Calculated properties

monoclinic BeHgS2Se2Zn2 [P2] by PBEsol => mean electron mass 0.13 m_e
monoclinic N2O8SnSr [C2/m] by r²SCAN+D3(BJ)-ATM => mean electron mass 0.66 m_e
rhombohedral RaPtBr6 (radium platinum bromide) [R-3m] by PBEsol (remark: doubtful) => mean electron mass 0.34 m_e
tetragonal AgZn2AlO4 (silver zinc aluminum oxide) [I-42m] by PBEsol+U => mean electron mass 0.25 m_e
tetragonal MgHgSn2P4 (magnesium mercury tin phosphide) [I-4] by WC => mean electron mass 0.05 m_e
monoclinic Ga2Na2S3Se [C2] by PBEsol => mean electron mass 0.25 m_e
trigonal CdHfN2 (cadmium hafnium nitride) [P3m1] by HISS => mean electron mass 0.29 m_e
monoclinic Pb2SSe2Sn2Te [Cm] by r²SCAN (remark: doubtful) => mean electron mass 0.14 m_e
tetragonal Br4CdCs2I2Mg [I4/mmm] by r²SCAN => mean electron mass 0.24 m_e
BeZn2SSe2 [Imm2] by PBEsol => mean electron mass 0.17 m_e
hexagonal HI2La [P63/mmc] by LDA => mean electron mass 1.00 m_e
rhombohedral Ag2CaCl6Ge [R3] by revTPSS => mean electron mass 1.34 m_e
orthorhombic CuLiMg2O8V2 [Amm2] by PBEsol => mean electron mass 3.78 m_e
tetragonal LuScTa2O8 (lutetium scandium tantalum oxide) [I-4m2] by LDA => mean electron mass 1.10 m_e
monoclinic Na2LiSe3 (sodium lithium selenide) [Cm] by PBEsol => mean electron mass 0.42 m_e
triclinic Ga2SSe2TeZn [P1] by PBEsol+D3(BJ) => mean electron mass 0.15 m_e